First-principles data

Q: What does HSE06@PBE give for ordered Sn0.25Si0.75(010) (No. 42) (4.8 Å film, hydrogen-capped)?
A: The IP is 5.3 eV.

Task: estimate the PBE result for MgZn5O6 (No. 157).
Answer: mean atomic volume 12 Å³ per atom